First-principles data

PBEsol run on TiNbS₄ (P2₁/c) finished: N(E) within ~0.4 eV of E_F = 0.473 states/eV per atom, ΔE (vs. R3̄m phase) = -196.5 meV/atom
PBE run on IrNi₃Si₈ (R3̄m), +2.4% biaxial strain in the (0001) plane, other dimensions held finished: N(E) within ~0.4 eV of E_F = 0.286 states/eV per atom, E_strain = 16.40 meV/atom, average in-plane normal stress (+ tensile, − compressive) = 7.582 GPa